Computed values

Task: estimate the PET-OMat-S (machine-learned potential) result for hexagonal MoN₂ (space group P6₃/mmc, #194) (uniaxial [11̄00] strain of +2.4%).
Answer: cell volume per atom 9.7 Å³ per atom

Task: estimate the DFT-HSE06 result for MnN (space group I4/mmm).
Answer: cell volume per atom 9.4 Å³ per atom